Computed values

| Compound | Functional | Remark | Minimum energy thermochemically required for the reaction at 0 K [eV] |
|---|---|---|---|
| gas-phase dissociative ionization e⁻ + TeH(OEt) → Te(OEt) + H⁺ + 2 e⁻ | PBE0-D3(BJ)//ωB97X-D3(BJ) | not checked against measurements | 16.19 |